HISS run on N-decorated O vacancy near the interface of amorphous HfO2 on amorphous In3GaZn2O8, distance from interface 1 into the amorphous HfO2: 0.1 Å (remark: one site in one model; shallow levels aren't counted; includes a wider rearrangement of the stack) finished: q(E_F = E_VBM), a-In3GaZn2O8 = 4 e, stable charge state with the Fermi level at the conduction band minimum of a-In3GaZn2O8 = -1 e
DFT-r2SCAN run on V_In near the a-Al2O3/a-In3GaZn2O8 interface, distance from interface 1 into the amorphous In3GaZn2O8: 2.3 Å (remark: one site in one model; shallow levels aren't counted; the defect moves or rebonds away from this site; includes a wider rearrangement of the stack) finished: q(E_F = E_VBM), a-In3GaZn2O8 = 2 e, stable charge state with the Fermi level at the conduction band minimum of a-In3GaZn2O8 = -3 e